LDA on r2SCAN+rVV10 geometries run on TiN/Al0.67Sc0.33N/TiN stack in short circuit ((0001)-oriented wurtzite film, Ti-terminated (111) electrodes), 8 cation planes thick, ordered alloy with zigzag chains of the rarer cation, rock-salt TiN strained to fit the film, abrupt single-domain model, with 1/3 N removed for each outermost cation at its top interface, polarized away from the top interface (remark: not checked against measurements; the electrode is strained by up to 5.6%; includes any change in the interface's reconstruction) finished: energy change from the stoichiometric interface (relative to N2 at 0 K, uncorrected) = 3.54 eV per N removed